Computed values

Formula & Symmetry & Method & Remark & Formation energy from the elements [eV per atom] & experimental value \\
\hline
monoclinic GaAl$_{2}$P$_{3}$ & Cc & PET-OMat-S (machine-learned potential) & - & -0.56 & - \\
MnS2 & Fd-3m & PET-OMat-S (machine-learned potential) & doubtful: it includes the strain energy of another functional's geometry & -0.57 & MnS2 (Pa-3): formation enthalpy -224 kJ/mol, or -0.774 eV/atom (298 K) \\
Sr3Hf2ZrO9 & P-3m1 & PBEsol & - & -3.44 & - \\
monoclinic NiP$_{2}$TiSe$_{6}$ & C2 & vdW-DF-C09 & - & -0.32 & - \\
hexagonal TaScN$_{2}$ & P6$_{3}$/mmc & PET-MAD-S 1.6 (machine-learned potential) & - & -1.91 & - \\
hexagonal GaInY$_{2}$O$_{6}$ & P$\bar{6}$m2 & PBEsol & - & -2.70 & - \\
orthorhombic AgCoGe$_{2}$ & Pmn2$_{1}$ & r2SCAN+rVV10 & doubtful: it includes the strain energy of another functional's geometry & 0.23 & - \\
trigonal ordered Mg$_{0.5}$Zn$_{0.5}$Se & P3m1 & PET-OMat-S (machine-learned potential) & - & -0.97 & - \\